First-principles data

Task: estimate the DFT-r2SCAN result for a (105)-oriented surface of CoCrThYSi$_{4}$ (space group No. 59).
Answer: γ$_{surf}$ 1.54 J m-2

Task: estimate the DFT-r2SCAN result for a (101)-oriented surface of SiCN$_{2}$ (space group No. 31).
Answer: γ$_{surf}$ 0.75 J m-2

Task: estimate the DFT-r2SCAN result for a (0001)-oriented surface of AlScO$_{3}$ (space group No. 161) (remark: may be polar).
Answer: γ$_{surf}$ 1.99 J m-2

Task: estimate the DFT-r2SCAN result for a (131)-oriented surface of GaMn$_{5}$N$_{2}$ (space group No. 63).
Answer: γ$_{surf}$ 1.25 J m-2